Computed values

According to r2SCAN on HSE06 geometries, Fe on Ge's site in rutile GeO2 (space group P42/mnm) (charge +1, spin 3/2, about D2h symmetry, nucleus: Ge with 6 O at 1.86 to 1.90 Å, 2.89 Å from the atom with the most spin, mean of 2 alike) has a C$_{Q}$(⁷³Ge) of 13.0 MHz and a net spin within the atom's Voronoi cell of 0.007 electrons.